Calculated properties

compound & system & functional & result \\
\hline
first intermediate in the aqueous cleavage of the Ge-Ge bond of GeH(GeH3)(OH)-GeH3 (a cluster model of germanium) by OH⁻ & 3 further explicit waters, etchant at 1 mol/L, associative path; at this point: adduct & B3LYP-D4/C-PCM & length of the Ge–Ge bond to the leaving group 2.443 Å \\
second transition state in the aqueous oxidation of the Ge-Ge bond of Ge(GeH3)2F-GeH3 (a cluster model of germanium) by H2O2 & 3 further explicit waters, etchant at 1 mol/L, multistep oxidation; at this point: Ge-O forms, Ge-Ge breaks and O-O breaks & B3LYP-D4/C-PCM & length of the Ge–Ge bond to the leaving group 2.543 Å; imaginary frequency magnitude 513 cm-1 \\
transition state in the aqueous oxidation of the Ge-Ge bond of Ge(GeH3)2(OH)-GeH3 (a cluster model of germanium) by H2O2 & 3 further explicit waters, etchant at 1 mol/L, one-step oxidation; at this point: 2 Ge-O bonds form, Ge-Ge breaks, O-O breaks and 2 H transfers & B3LYP-D4/C-PCM & length of the Ge–Ge bond to the leaving group 2.632 Å; imaginary frequency magnitude 549 cm-1; r(Ge–O, forming) 2.347 Å; angle between the forming bond and the leaving-group bond 57 degrees \\
intermediate in the aqueous cleavage of the Ge-Ge bond of GeH(GeH3)2-GeH3 (a cluster model of germanium) by F⁻ & 3 further explicit waters, etchant at 1 mol/L, direct path with no adduct; at this point: with the bond broken and a new group on the center & B3LYP-D4/C-PCM & length of the Ge–Ge bond to the leaving group 3.656 Å; new-bond length d(Ge–F) 1.893 Å; angle subtended at the central atom by the added group and the leaving group 164 degrees \\